Simulation summary

CrIn₂MnO₆ (#1) by r2SCAN+U => elastic stiffness constant C44 79.6 GPa, elastic stiffness constant C55 77.5 GPa, elastic stiffness constant C66 85.9 GPa, elastic stiffness constant C14 2.7 GPa, elastic stiffness constant C15 1.5 GPa, elastic stiffness constant C16 14.9 GPa
CoMn₃V₂Si₂ (#160) by DFT (r2SCAN) => elastic stiffness constant C11 491 GPa, elastic stiffness constant C12 163 GPa, elastic stiffness constant C13 161 GPa, elastic stiffness constant C33 492 GPa, elastic stiffness constant C44 165 GPa, elastic stiffness constant C14 1.9 GPa
Er2(C2O4)(HPO3)2·4H2O (P-1) by DFT (r2SCAN) => elastic stiffness constant C24 9.0 GPa, elastic stiffness constant C25 2.7 GPa, elastic stiffness constant C26 -15.3 GPa, elastic stiffness constant C34 7.9 GPa, elastic stiffness constant C35 13.7 GPa, elastic stiffness constant C36 -3.2 GPa
AuLa₈Ge₅ (#82) by DFT (r2SCAN) => elastic stiffness constant C16 -3.8 GPa
In₂Ca (#194) by DFT (r2SCAN) => elastic stiffness constant C11 95.8 GPa, elastic stiffness constant C12 39.0 GPa, elastic stiffness constant C13 17.2 GPa, elastic stiffness constant C33 77.9 GPa, elastic stiffness constant C44 39.8 GPa
Fe₂LaCaO₆ (#31) by r2SCAN+U => elastic stiffness constant C44 71.3 GPa, elastic stiffness constant C55 81.2 GPa, elastic stiffness constant C66 90.5 GPa
Zr3PtC (Cmcm) by DFT (r2SCAN) => elastic stiffness constant C44 67.4 GPa, elastic stiffness constant C55 89.5 GPa, elastic stiffness constant C66 92.1 GPa
Ba₄TeSe₂S (#74) by r2SCAN+rVV10 => elastic stiffness constant C11 67.9 GPa, elastic stiffness constant C12 37.0 GPa, elastic stiffness constant C13 13.0 GPa, elastic stiffness constant C22 67.9 GPa, elastic stiffness constant C23 12.8 GPa, elastic stiffness constant C33 92.2 GPa
KAlSi3O8 (P-1) by DFT (r2SCAN) => elastic stiffness constant C11 165 GPa, elastic stiffness constant C12 20.6 GPa, elastic stiffness constant C13 30.5 GPa, elastic stiffness constant C22 156 GPa, elastic stiffness constant C23 52.3 GPa, elastic stiffness constant C33 97.4 GPa
Na₂MnU₂(C₂O₄)₆·4H₂O (#2) by r2SCAN+U => elastic stiffness constant C24 3.0 GPa, elastic stiffness constant C25 -1.0 GPa, elastic stiffness constant C26 -3.4 GPa, elastic stiffness constant C34 0.4 GPa, elastic stiffness constant C35 -3.8 GPa, elastic stiffness constant C36 -6.9 GPa
RhSc₂Si₂ (#12) by DFT (r2SCAN) => elastic stiffness constant C46 -0.9 GPa
Ca2RhH5 (I4mm) by DFT (r2SCAN) => elastic stiffness constant C11 99.2 GPa, elastic stiffness constant C12 35.3 GPa, elastic stiffness constant C13 23.8 GPa, elastic stiffness constant C33 114 GPa, elastic stiffness constant C44 35.5 GPa, elastic stiffness constant C66 50.7 GPa
In₄PdYb (#63) by DFT (r2SCAN) => elastic stiffness constant C44 27.3 GPa, elastic stiffness constant C55 42.3 GPa, elastic stiffness constant C66 21.9 GPa
MgPdZn3 (P21/m) by DFT (r2SCAN) => elastic stiffness constant C11 145 GPa, elastic stiffness constant C12 49.4 GPa, elastic stiffness constant C13 73.1 GPa, elastic stiffness constant C22 151 GPa, elastic stiffness constant C23 51.9 GPa, elastic stiffness constant C33 124 GPa
Al₃ZnZr₅ (#193) by DFT (r2SCAN) => elastic stiffness constant C11 216 GPa, elastic stiffness constant C12 71.8 GPa, elastic stiffness constant C13 52.2 GPa, elastic stiffness constant C33 195 GPa, elastic stiffness constant C44 53.8 GPa
Zn₂Mg₃Sc₃ (#160) by DFT (r2SCAN) => elastic stiffness constant C11 122 GPa, elastic stiffness constant C12 36.0 GPa, elastic stiffness constant C13 20.9 GPa, elastic stiffness constant C33 133 GPa, elastic stiffness constant C44 31.1 GPa, elastic stiffness constant C14 -18.0 GPa
SnMnCu₂Te₄ (#121) by r2SCAN+rVV10 => elastic stiffness constant C11 66.1 GPa, elastic stiffness constant C12 43.4 GPa, elastic stiffness constant C13 42.8 GPa, elastic stiffness constant C33 70.1 GPa, elastic stiffness constant C44 25.5 GPa, elastic stiffness constant C66 28.0 GPa
Sn2Se3S (Pm) by r2SCAN+rVV10 => elastic stiffness constant C44 42.4 GPa, elastic stiffness constant C55 9.0 GPa, elastic stiffness constant C66 9.0 GPa, elastic stiffness constant C15 0.0 GPa, elastic stiffness constant C25 -0.9 GPa, elastic stiffness constant C35 1.1 GPa
C₆H₁₂N₂O₂S (#2) by r2SCAN+rVV10 => elastic stiffness constant C24 1.9 GPa, elastic stiffness constant C25 -0.3 GPa, elastic stiffness constant C26 -1.7 GPa, elastic stiffness constant C34 0.2 GPa, elastic stiffness constant C35 -0.1 GPa, elastic stiffness constant C36 1.7 GPa
MnLi₂Br₄ (#65) by r2SCAN+U => elastic stiffness constant C11 36.9 GPa, elastic stiffness constant C12 14.5 GPa, elastic stiffness constant C13 9.0 GPa, elastic stiffness constant C22 36.3 GPa, elastic stiffness constant C23 15.1 GPa, elastic stiffness constant C33 53.8 GPa
Zn₄Tm₈Ba₅O₂₁ (#87) by DFT (r2SCAN) => elastic stiffness constant C16 7.6 GPa
stannic sulfide (#166) by r2SCAN+rVV10 => elastic stiffness constant C11 135 GPa, elastic stiffness constant C12 35.6 GPa, elastic stiffness constant C13 11.1 GPa, elastic stiffness constant C33 28.3 GPa, elastic stiffness constant C44 9.6 GPa, elastic stiffness constant C14 -1.2 GPa
NbHfB₂ (#38) by DFT (r2SCAN) => elastic stiffness constant C11 498 GPa, elastic stiffness constant C12 126 GPa, elastic stiffness constant C13 128 GPa, elastic stiffness constant C22 450 GPa, elastic stiffness constant C23 130 GPa, elastic stiffness constant C33 387 GPa
AlIn₂Sb₃ (#119) by r2SCAN+rVV10 => elastic stiffness constant C11 88.7 GPa, elastic stiffness constant C12 22.5 GPa, elastic stiffness constant C13 38.3 GPa, elastic stiffness constant C33 71.8 GPa, elastic stiffness constant C44 32.6 GPa, elastic stiffness constant C66 17.2 GPa
GaZn₄Pt₅ (#123) by DFT (r2SCAN) => elastic stiffness constant C11 335 GPa, elastic stiffness constant C12 107 GPa, elastic stiffness constant C13 161 GPa, elastic stiffness constant C33 247 GPa, elastic stiffness constant C44 69.6 GPa, elastic stiffness constant C66 55.4 GPa
NbTa₄Ti₂ (#2) by DFT (r2SCAN) => elastic stiffness constant C44 46.3 GPa, elastic stiffness constant C55 46.6 GPa, elastic stiffness constant C66 43.7 GPa, elastic stiffness constant C14 2.2 GPa, elastic stiffness constant C15 -2.7 GPa, elastic stiffness constant C16 -10.6 GPa
IrY₆Sb₂ (#189) by r2SCAN+rVV10 => elastic stiffness constant C11 110 GPa, elastic stiffness constant C12 60.9 GPa, elastic stiffness constant C13 48.9 GPa, elastic stiffness constant C33 110 GPa, elastic stiffness constant C44 49.8 GPa
AlZn₄Au₃Sr₂ (#115) by DFT (r2SCAN) => elastic stiffness constant C11 95.0 GPa, elastic stiffness constant C12 44.3 GPa, elastic stiffness constant C13 65.3 GPa, elastic stiffness constant C33 108 GPa, elastic stiffness constant C44 23.8 GPa, elastic stiffness constant C66 16.0 GPa
Cr4Al3 (I4/mmm) by DFT (r2SCAN) => elastic stiffness constant C11 226 GPa, elastic stiffness constant C12 53.8 GPa, elastic stiffness constant C13 61.8 GPa, elastic stiffness constant C33 170 GPa, elastic stiffness constant C44 138 GPa, elastic stiffness constant C66 132 GPa
AmCr₂NaO₈ (#119) by DFT (r2SCAN) => elastic stiffness constant C11 142 GPa, elastic stiffness constant C12 19.9 GPa, elastic stiffness constant C13 42.6 GPa, elastic stiffness constant C33 199 GPa, elastic stiffness constant C44 28.6 GPa, elastic stiffness constant C66 7.2 GPa
BaLaZnRuO6 (P1) by DFT (r2SCAN) => elastic stiffness constant C44 51.6 GPa, elastic stiffness constant C55 56.4 GPa, elastic stiffness constant C66 68.2 GPa, elastic stiffness constant C14 -19.4 GPa, elastic stiffness constant C15 3.5 GPa, elastic stiffness constant C16 -9.2 GPa
WY₃O₇ (#20) by r2SCAN+U => elastic stiffness constant C11 219 GPa, elastic stiffness constant C12 85.8 GPa, elastic stiffness constant C13 116 GPa, elastic stiffness constant C22 312 GPa, elastic stiffness constant C23 122 GPa, elastic stiffness constant C33 318 GPa